FeAu2In [Pmmm, orthorhombic], [100] axis strained uniaxially by +3% | hybrid DFT (HSE06) | theoretical electronic band gap: 0.00 eV
aluminum chloride [R-3, rhombohedral], at the lattice parameters of CoCl3 | HSEsol | theoretical electronic band gap: 6.59 eV
Mn2NiMoO6 [R3, rhombohedral], at 4 gigapascals | hybrid DFT (HSE06) (remark: doubtful) | theoretical electronic band gap: 0.00 eV
Rb5RhTeO2 [P4/mmm, tetragonal] | hybrid DFT (HSE06) | theoretical electronic band gap: 2.47 eV
C12H36Cl12O6S6Tc3 [P-1, triclinic] | hybrid DFT (HSE06) | theoretical electronic band gap: 3.13 eV
MnAs2O6 [P-31m, trigonal], at the lattice parameters of MnSb2O6 | hybrid DFT (HSE06) | theoretical electronic band gap: 1.72 eV
tetrataenite (NiFe), shear strain of +2.25% between the [001] and [110] directions | hybrid DFT (HSE06) | theoretical electronic band gap: 0.00 eV
Mo4Pt5Pd [P4/mmm, tetragonal] | MS1 | theoretical electronic band gap: 0.00 eV